First-principles data

crystal & symmetry & system & method & remark & result & experimental value \\
\hline
hexagonal NbB$_2$ & - & - & DFT-r2SCAN & - & mean surface energy of the equilibrium shape 1.807 J/m²; share of the equilibrium shape on its main form of face 100 %; flatness of the equilibrium shape 1.04; elongation of the equilibrium shape 1; sphericity of the equilibrium shape 0.88; formation energy of a 5 nm particle -0.612 eV per atom & - \\
rhombohedral NaVO$_2$ & R$\bar{3}$m & - & DFT-r2SCAN & - & mean surface energy of the equilibrium shape 0.88 J/m²; share of the equilibrium shape on its main form of face 94.7 %; flatness of the equilibrium shape 1; elongation of the equilibrium shape 1.02; formation energy of a 5 nm particle -2.323 eV per atom & - \\
tetragonal Nb$_3$Tc$_2$ & I4/mmm & - & DFT-r2SCAN & - & mean surface energy of the equilibrium shape 2.853 J/m²; share of the equilibrium shape on its main form of face 40 %; flatness of the equilibrium shape 1; elongation of the equilibrium shape 1; sphericity of the equilibrium shape 0.96; formation energy of a 5 nm particle 0.007 eV per atom & - \\
tetragonal Hg$_4$CdTeSe$_4$ & I$\bar{4}$m2 & - & DFT-PBEsol & - & mean surface energy of the equilibrium shape 0.21 J/m²; share of the equilibrium shape on its main form of face 35 %; flatness of the equilibrium shape 1.25; elongation of the equilibrium shape 1; sphericity of the equilibrium shape 0.92; formation energy of a 5 nm particle -0.208 eV per atom & - \\
Cu2ZrSe3 & C2/m & - & r2SCAN+rVV10 & - & mean surface energy of the equilibrium shape 0.53 J/m²; share of the equilibrium shape on its main form of face 37 %; flatness of the equilibrium shape 1.487; elongation of the equilibrium shape 1.3; sphericity of the equilibrium shape 0.86; formation energy of a 5 nm particle -0.784 eV per atom & - \\
orthorhombic CaNi$_4$Zn & Cmmm & - & r2SCAN+rVV10 & - & mean surface energy of the equilibrium shape 1.956 J/m²; share of the equilibrium shape on its main form of face 21 %; flatness of the equilibrium shape 1.04; elongation of the equilibrium shape 1.11; sphericity of the equilibrium shape 0.96; formation energy of a 5 nm particle 0.053 eV per atom & - \\
hexagonal TiVGaN & P6$_3$mc & - & DFT-r2SCAN & - & mean surface energy of the equilibrium shape 1.92 J/m²; share of the equilibrium shape on its main form of face 46 %; flatness of the equilibrium shape 1; elongation of the equilibrium shape 1.47; sphericity of the equilibrium shape 0.93; formation energy of a 5 nm particle -0.907 eV per atom & - \\
rhombohedral Ca$_3$Y$_4$S$_8$ & R$\bar{3}$m & - & DFT-r2SCAN & - & mean surface energy of the equilibrium shape 0.599 J/m²; share of the equilibrium shape on its main form of face 99 %; flatness of the equilibrium shape 1; elongation of the equilibrium shape 1.01; sphericity of the equilibrium shape 0.81; formation energy of a 5 nm particle -2.265 eV per atom & - \\
hexagonal Sc$_4$SbTe$_3$ & P6$_3$/mmc & - & DFT-r2SCAN & - & mean surface energy of the equilibrium shape 0.73 J/m²; share of the equilibrium shape on its main form of face 44 %; flatness of the equilibrium shape 1; elongation of the equilibrium shape 1.24; sphericity of the equilibrium shape 0.93; formation energy of a 5 nm particle -1.158 eV per atom & - \\
BiCo2O6 & P-31m & - & DFT-PBEsol & - & mean surface energy of the equilibrium shape 0.854 J/m²; flatness of the equilibrium shape 1.43; elongation of the equilibrium shape 1; sphericity of the equilibrium shape 0.89; formation energy of a 5 nm particle -0.980 eV per atom & - \\
orthorhombic Ni$_2$Ir & Immm & - & DFT-r2SCAN & - & mean surface energy of the equilibrium shape 2.28 J/m²; flatness of the equilibrium shape 1.01; elongation of the equilibrium shape 1.04; sphericity of the equilibrium shape 0.93; formation energy of a 5 nm particle 0.240 eV per atom & - \\
tetragonal Zr$_2$Hg$_3$In$_3$ & P4mm & - & r2SCAN+rVV10 & - & mean surface energy of the equilibrium shape 1.25 J/m²; share of the equilibrium shape on its main form of face 23 %; flatness of the equilibrium shape 1.057; elongation of the equilibrium shape 1; sphericity of the equilibrium shape 0.96; formation energy of a 5 nm particle -0.099 eV per atom & - \\
Fe7Ni5 & P4/mmm & - & DFT-r2SCAN & - & mean surface energy of the equilibrium shape 2.43 J/m²; flatness of the equilibrium shape 1; elongation of the equilibrium shape 1.03; sphericity of the equilibrium shape 0.93; formation energy of a 5 nm particle 0.143 eV per atom & - \\
Eu3Tl2 & P4/mbm & - & r2SCAN+rVV10 & - & mean surface energy of the equilibrium shape 0.789 J/m²; share of the equilibrium shape on its main form of face 34 %; flatness of the equilibrium shape 1.12; elongation of the equilibrium shape 1; sphericity of the equilibrium shape 0.96; formation energy of a 5 nm particle -0.247 eV per atom & - \\
orthorhombic SrPdGa$_3$ & Cmcm & - & DFT (LDA) & - & mean surface energy of the equilibrium shape 1.12 J/m²; share of the equilibrium shape on its main form of face 27 %; flatness of the equilibrium shape 1.006; elongation of the equilibrium shape 1.01; sphericity of the equilibrium shape 0.95; formation energy of a 5 nm particle -0.496 eV per atom & - \\
orthorhombic La$_3$NiIr$_2$ & Cmcm & - & DFT-r2SCAN & - & mean surface energy of the equilibrium shape 0.89 J/m²; share of the equilibrium shape on its main form of face 45.6 %; flatness of the equilibrium shape 1.24; elongation of the equilibrium shape 1.01; sphericity of the equilibrium shape 0.90; formation energy of a 5 nm particle -0.452 eV per atom & - \\
orthorhombic SrAuIn & Pnma & - & DFT-PBEsol & - & mean surface energy of the equilibrium shape 0.725 J/m²; share of the equilibrium shape on its main form of face 34 %; flatness of the equilibrium shape 1.12; elongation of the equilibrium shape 1.09; sphericity of the equilibrium shape 0.94; formation energy of a 5 nm particle -0.523 eV per atom & - \\
tetragonal CuNiPdO$_4$ & P4$_1$22 & - & DFT-r2SCAN & - & mean surface energy of the equilibrium shape 1.099 J/m²; flatness of the equilibrium shape 1.02; elongation of the equilibrium shape 1; sphericity of the equilibrium shape 0.92; formation energy of a 5 nm particle -0.693 eV per atom & - \\
Cu & - & - & DFT-r2SCAN & - & mean surface energy of the equilibrium shape 1.69 J/m²; share of the equilibrium shape on its main form of face 52 %; flatness of the equilibrium shape 1; elongation of the equilibrium shape 1; sphericity of the equilibrium shape 0.95; formation energy of a 5 nm particle 0.152 eV per atom & mean surface energy = 1.72 J/m² (solid at melting point) \\
tetragonal Cu$_2$HgSiTe$_4$ & I$\bar{4}$ & face: (0 0 1) & r2SCAN+rVV10 & with most of the surface rearranged & mean surface energy of the equilibrium shape 0.47 J/m²; flatness of the equilibrium shape 1; elongation of the equilibrium shape 1.07; formation energy of a 5 nm particle -0.004 eV per atom & - \\
B2 CoGa & Pm-3m & - & DFT-r2SCAN & - & mean surface energy of the equilibrium shape 1.602 J/m²; flatness of the equilibrium shape 1; elongation of the equilibrium shape 1; sphericity of the equilibrium shape 0.91; formation energy of a 5 nm particle -0.035 eV per atom & - \\
monoclinic Au$_7$Zn & C2/m & - & r2SCAN+rVV10 & - & mean surface energy of the equilibrium shape 1.261 J/m²; flatness of the equilibrium shape 1.01; elongation of the equilibrium shape 1; sphericity of the equilibrium shape 0.95; formation energy of a 5 nm particle 0.105 eV per atom & - \\
hexagonal TaNiB & P$\bar{6}$2m & - & DFT-r2SCAN & - & mean surface energy of the equilibrium shape 3.114 J/m²; share of the equilibrium shape on its main form of face 50 %; flatness of the equilibrium shape 1; elongation of the equilibrium shape 1.01; sphericity of the equilibrium shape 0.96; formation energy of a 5 nm particle -0.334 eV per atom & - \\
Cu4In & I4/m & - & DFT-r2SCAN & - & mean surface energy of the equilibrium shape 1.20 J/m²; flatness of the equilibrium shape 1; elongation of the equilibrium shape 1.03; sphericity of the equilibrium shape 0.93; formation energy of a 5 nm particle 0.144 eV per atom & - \\
orthorhombic Hf$_2$Ta$_3$Si$_4$ & Pnma & - & DFT-r2SCAN & - & mean surface energy of the equilibrium shape 2.22 J/m²; share of the equilibrium shape on its main form of face 16 %; flatness of the equilibrium shape 1.072; elongation of the equilibrium shape 1.02; sphericity of the equilibrium shape 0.96; formation energy of a 5 nm particle -0.513 eV per atom & - \\
tetragonal Y$_2$PS & I4$_1$/amd & - & r2SCAN+rVV10 & - & mean surface energy of the equilibrium shape 0.94 J/m²; share of the equilibrium shape on its main form of face 62 %; flatness of the equilibrium shape 1; elongation of the equilibrium shape 1.02; sphericity of the equilibrium shape 0.81; formation energy of a 5 nm particle -1.985 eV per atom & - \\
tetragonal Ti$_3$Co$_4$Ga & P4/mmm & - & DFT-r2SCAN & - & mean surface energy of the equilibrium shape 2.36 J/m²; flatness of the equilibrium shape 1.04; elongation of the equilibrium shape 1; sphericity of the equilibrium shape 0.94; formation energy of a 5 nm particle -0.194 eV per atom & - \\
orthorhombic CsPbIBr$_2$ & Pnma & - & r2SCAN+rVV10 & - & mean surface energy of the equilibrium shape 0.23 J/m²; share of the equilibrium shape on its main form of face 20 %; flatness of the equilibrium shape 1.01; elongation of the equilibrium shape 1.02; sphericity of the equilibrium shape 0.94; formation energy of a 5 nm particle -1.308 eV per atom & - \\
tetragonal Mg$_2$Hg$_3$Se$_5$ & I$\bar{4}$m2 & face: (0 0 1) & DFT-r2SCAN & - & mean surface energy of the equilibrium shape 0.25 J/m²; share of the equilibrium shape on its main form of face 44 %; flatness of the equilibrium shape 2; elongation of the equilibrium shape 1; sphericity of the equilibrium shape 0.82; formation energy of a 5 nm particle -0.666 eV per atom & - \\
TiZn4 & R-3m & - & r2SCAN+rVV10 & - & mean surface energy of the equilibrium shape 1.376 J/m²; elongation of the equilibrium shape 1; formation energy of a 5 nm particle 0.085 eV per atom & - \\
ScHf2Sn & Cmcm & - & r2SCAN+rVV10 & - & mean surface energy of the equilibrium shape 1.71 J/m²; flatness of the equilibrium shape 1.13; elongation of the equilibrium shape 1.04; sphericity of the equilibrium shape 0.94; formation energy of a 5 nm particle -0.036 eV per atom & - \\
orthorhombic ScInSn & Cmcm & - & DFT-r2SCAN & - & mean surface energy of the equilibrium shape 0.82 J/m²; share of the equilibrium shape on its main form of face 39 %; flatness of the equilibrium shape 1.23; elongation of the equilibrium shape 1.15; sphericity of the equilibrium shape 0.92; formation energy of a 5 nm particle -0.322 eV per atom & - \\